Calculated properties

Task: estimate the MACE-MPA-0 (machine-learned potential) result for HfTiAg10 (space group I4/mmm) (+1% uniaxial strain along [001]).
Answer: elastic strain energy 0.197 meV atom⁻¹ and applied uniaxial stress (σ > 0 for tension) 0.349 GPa

Q: What does r2SCAN+D3(BJ) give for GeAsSe (space group Pnna) (+1.5% biaxial strain in the (001) plane)?
A: The elastic strain energy is 3.308 meV atom⁻¹ and the mean in-plane stress (negative in compression) is 1.391 GPa.